Compound & Symmetry & Case & Method & Result \\
\hline
(0001) Al$_7$MnTa$_4$ surface & R-3m & - & DFT-r2SCAN & surface energy 1.97 J/m² \\
CaGa25SnAs27 & R3m & - & r2SCANh & volume 23.2 Å³ per atom \\
V$_7$Si$_{16}$ & F222 & - & DFT-r2SCAN & density 4.50 g/cm³; energy above competing phases 71 meV/atom; cohesive energy 5.02 eV/atom; states at Fermi level 0.48 per eV per atom \\
(01-15) Bi$_4$Na$_3$Te$_8$ surface & P-3m1 & - & r2SCAN+rVV10 & surface energy 0.33 J/m² \\
Tl2WO4 & C2221 & (111) surface & r2SCAN+rVV10 & surface energy 0.36 J/m² \\
BiTeSe & C2/m & - & r2SCAN+rVV10 & net magnetic moment 0.00 μB per atom \\
(331) full-Heusler TiFe$_2$Ge surface & - & no spin & DFT-r2SCAN & surface energy 2.97 J/m² \\
Sr2CuH5 & Ama2 & - & r2SCAN+rVV10 & volume 13.5 Å³ per atom \\
GaCsTe$_2$ & C2/c & - & DFT-r2SCAN & bulk modulus 19 GPa \\
Sn$_3$SrO$_7$ & P-1 & - & DFT-r2SCAN & bulk modulus 157 GPa \\
(111) Cu$_3$Ge$_2$Ta$_2$O$_{12}$ surface & Pn-3 & - & r2SCAN+U & surface energy 1.60 J/m² \\
RuTl$_8$P$_7$O$_{16}$F$_{16}$ & Amm2 & - & r2SCAN+rVV10 & formation energy -2.16 eV per atom \\